Computed values

Compound  Symmetry  System  Theory  Calculated electronic band gap [eV]
Cd2SiGeN4  #17  (2,2) superlattice  HSE06  2.59
Ti2TaNbBi2  #99  (1,1) superlattice  HSE06  0.00
Cs2AuCuSe2  #12  -  r2SCAN  1.74
TiMnCoGa  #216  -  PBEsol+DMFT  0.00